DFT results

* α-cristobalite SiO2(101) slab terminated by single silanols at a coverage of 4.9 nm⁻², reaction O-H* + SiMe3(NMe2) → O-SiMe3* + HNMe2 (SiMe3(NMe2) = (dimethylamino)trimethylsilane), surface cell area 1.63 nm², p = 10 Pa: transition-state theory on optB88-vdW//r2SCAN+rVV10 (remark: r2SCAN+rVV10 missed its lab check on sticking probabilities) Arrhenius activation energy of the reaction from the adsorbed state (250 °C) 0.69 eV, log10 of the rate constant of the reaction from the adsorbed state in s⁻¹ (250 °C) 4.8, log10 of the reverse rate constant in s⁻¹ (250 °C) 3.5, log10 of the reaction probability per collision (250 °C) -2.7